{"compound": "LaMg3Ga2", "space_group": "C2/m, #12", "method": "r2SCAN", "Re εr at 633 nm wavelength": -2.2, "ε″(633 nm)": 26}
{"compound": "Sc4Ni3Ru", "space_group": "P4/mmm, #123", "method": "r2SCAN", "Re εr at 633 nm wavelength": -1.2, "ε″(633 nm)": 9.1}
{"compound": "Ba3Zn2Si2", "space_group": "C2/m, #12", "method": "r2SCAN", "Re εr at 633 nm wavelength": 3.8, "ε″(633 nm)": 13}
{"compound": "Cu6Zn6Sn", "space_group": "Immm, #71", "method": "r2SCAN", "Re εr at 633 nm wavelength": -27, "ε″(633 nm)": 22}
{"compound": "WMoB", "space_group": "Fmmm", "method": "r2SCAN", "Re εr at 633 nm wavelength": 6.0, "ε″(633 nm)": 23}
{"compound": "Sc2WIr5B2", "space_group": "P4/mbm, #127", "method": "r2SCAN", "Re εr at 633 nm wavelength": 14, "ε″(633 nm)": 24}
{"compound": "YNi6Ga4", "space_group": "P-6m2", "method": "r2SCAN", "Re εr at 633 nm wavelength": -7.2, "ε″(633 nm)": 18}
{"compound": "Sc4RuCu2Zn", "space_group": "R-3m, #166", "method": "r2SCAN", "Re εr at 633 nm wavelength": 2.4, "ε″(633 nm)": 12}
{"compound": "ScAu2Sn", "space_group": "Cmcm, #63", "method": "r2SCAN", "Re εr at 633 nm wavelength": -5.5, "ε″(633 nm)": 28}
{"compound": "Mg2Pd9Zn", "space_group": "P4/mmm", "method": "r2SCAN", "Re εr at 633 nm wavelength": -6.2, "ε″(633 nm)": 17}
{"compound": "Y2PtAs2", "space_group": "P63mc", "method": "r2SCAN", "Re εr at 633 nm wavelength": 5.2, "ε″(633 nm)": 14}
{"compound": "SrCaPt2Zn", "space_group": "Imm2, #44", "method": "r2SCAN", "Re εr at 633 nm wavelength": -0.72, "ε″(633 nm)": 9.7}
{"compound": "Zr9Ta4Pt", "space_group": "P63/mmc, #194", "method": "r2SCAN", "Re εr at 633 nm wavelength": -5.2, "ε″(633 nm)": 21}
{"compound": "CrMnB4", "space_group": "Immm, #71", "method": "r2SCAN", "Re εr at 633 nm wavelength": 4.3, "ε″(633 nm)": 17}
{"compound": "La6In5Sn", "space_group": "Cmmm, #65", "method": "r2SCAN", "Re εr at 633 nm wavelength": -6.8, "ε″(633 nm)": 20}
{"compound": "LaMg11Pd", "space_group": "C2/m, #12", "method": "r2SCAN", "Re εr at 633 nm wavelength": -19, "ε″(633 nm)": 17}
{"compound": "CaSc5Se6", "space_group": "C2/m, #12", "method": "r2SCAN", "Re εr at 633 nm wavelength": -2.2, "ε″(633 nm)": 2.1}
{"compound": "CaYIn", "space_group": "P3m1", "method": "r2SCAN", "Re εr at 633 nm wavelength": -2.4, "ε″(633 nm)": 13}
{"compound": "Li15Si4", "space_group": "I-43d, #220", "method": "r2SCAN", "Re εr at 633 nm wavelength": 5.0, "ε″(633 nm)": 12}
{"compound": "YbZr2H7", "space_group": "I4mm, #107", "method": "r2SCAN", "Re εr at 633 nm wavelength": 0.20, "ε″(633 nm)": 11}
{"compound": "Ba2Au3Ga4Si", "space_group": "P-4m2", "method": "r2SCAN", "Re εr at 633 nm wavelength": -6.7, "ε″(633 nm)": 18}
{"compound": "Rb3Au7", "space_group": "Cmmm, #65", "method": "r2SCAN", "Re εr at 633 nm wavelength": 3.8, "ε″(633 nm)": 7.5}
{"compound": "Sr2Mg3Ir2", "space_group": "C2/m", "method": "r2SCAN", "Re εr at 633 nm wavelength": -5.1, "ε″(633 nm)": 14}
{"compound": "Cs(NH3)2Te", "space_group": "C2/c, #15", "method": "r2SCAN+rVV10", "Re εr at 633 nm wavelength": 2.8, "ε″(633 nm)": 0.11}